[AM05] zinc-blende CdTe (space group F-43m): E_form = -0.42 eV/atom; vs experimental value: formation enthalpy = -92.5 kJ/mol (single crystal, 298 K)
[r2SCANh] cubic EuF2: E_form = -4.15 eV/atom; vs experimental value: formation enthalpy = -1188 kJ/mol, or -4.104 eV/atom